* thermal ALD of Ru on Ru(0001) from Ru(cymene)(chd), then CH3CH2I, then H2, doses: 10 Pa for 2 s then 100 Pa for 10 s then 100 Pa for 10 s, with 5 s purges, chd: 1,3-cyclohexadiene, cymene: p-cymene: a mean-field microkinetic model on RPBE//rev-vdW-DF2 (worse than guessing on published processes) (remark: this model missed its lab check; the model has no sink for the precursor's carbon, so any that stays limits growth; no growth of Ru, with solid C favoured; that may be false, as this functional puts deposition too far uphill) net Ru growth per cycle (100 °C) 0.00 atoms/nm², net Ru growth per cycle (200 °C) 0.00 atoms/nm², net Ru growth per cycle (300 °C) 0.00 atoms/nm², net Ru growth per cycle (400 °C) 0.00 atoms/nm²